First-principles data

a-InGaZnO4 at a low density of 5.53 g/cm³, O atom (bonded to 1 Ga and 2 Zn; 3.54 Å from the defect) at an O vacancy holding one H (charge -1; as H on metal; the missing O was bonded to 1 In, 2 Ga and 1 Zn; nearest metals Ga at 1.8 Å, In at 2.5 Å, Ga at 2.5 Å, Zn at 2.7 Å and Zn at 2.9 Å) by LAK on r2SCAN geometries (remark: such values missed their lab check; a learned potential made the glass; it may ionize in a larger cell; metals trap two of the electrons, and in HSE06 such forms are almost never as stable as charge +1; includes a lasting rearrangement of the glass) -> ¹⁷O C_Q -4.45 MHz